α-cristobalite SiO2(101) slab bearing 4.9 single silanols (≡Si-OH) per square nanometer of surface, band of the O-H stretch of weakly hydrogen-bonded OH bonded to Si (one mode per cell) at the reacting site after the step O-H* + Hf(MeCp)2Me(OMe) → O-Hf(MeCp)Me(OMe)* + MeCpH, simulation cell of 1.6 nm²
functional: r2SCAN+rVV10
remark: such values missed their lab check in r2SCAN+rVV10; the product may have lower forms; rough for a hydrogen-bonded group
anharmonic wavenumber (Morse estimate): 3540 cm-1